Calculated properties

| Formula | Symmetry | Case | Method | Nearest-neighbour Li–N distance, charge state -2 [Å] | Displacement of Li from the lattice site in charge state -2 [Å] |
|---|---|---|---|---|---|
| β-Si3N4 | P63/m | Li on Si's site | HSE | 1.87 | 0.09 |